First-principles data

Q: What does r2SCAN+SOC give for Sn2Si6C7Ge (#8)?
A: The N(E) within ~0.4 eV of E_F is 0.060 states/eV per atom.

Task: estimate the r2SCAN+rVV10 result for As substituting for Se (next to 3 Cu and 1 Mn) in Cu6MnWSe8 (P-4m2) (1 in 16).
Answer: cell spin magnetic moment 5 μB and maximum local spin moment 3.542 μB